DFT results

Compound	Symmetry	System	Theory	Result	expt.
MgTa3Os4	I4/mmm	-	DFT (r2SCAN)	rigidity modulus 141 GPa; Young's modulus (Y) 361 GPa	-
Sr3MgGe2O8	C2/c	(100) surface	DFT (r2SCAN)	E_surf 1.18 J m-2	-
Bi2Sn3Te2S4	R-3m	-	r2SCAN+rVV10	elongation of the equilibrium morphology 1; flatness of the Wulff polyhedron 2.32; area fraction of the dominant facet family in the Wulff shape 50 %; average surface energy γ_avg of the Wulff particle 0.26 J m-2; E_f of a 5 nm nanoparticle -0.316 eV atom⁻¹; particle sphericity from the Wulff construction 0.80	-
Al4As2O9	Pbam	-	DFT (r2SCAN)	net magnetization 0.00 μB per atom	-
TcCuAl2	P4/mmm	-	DFT (r2SCAN)	average vacancy-set energy 1.07 eV	-
Ag2SnSe2S	Cmc21	-	r2SCANh	atomic volume 26.6 Å³/atom	-
Ba3MgIr2O9	P63/mmc	(11-22) surface	DFT (r2SCAN)	vacuum work function 4.46 eV	-
Y4AlN3	P63/mmc	-	DFT (r2SCAN)	bulk modulus B 120 GPa	-
Mg2Ga2Se2S3	P-3m1	-	HSE06+D3	formation energy from the elements -1.18 eV atom⁻¹	-
Ba2SiS4	Pnma	-	r2SCAN+rVV10	density ρ 3.94 g/cm3; formation energy ΔEcp relative to the most competing phases -36 meV atom⁻¹; E_coh 5.00 eV atom⁻¹	density = 3.936 g/cm³ (orthorhombic, single crystal, X-ray density)
HfNbB2	Amm2	-	r2SCAN+rVV10	net magnetization 0.00 μB per atom	-
ScRhSi2	Pnma	-	r2SCAN+rVV10	surface energy of the most stable facet and termination 1.80 J m-2	-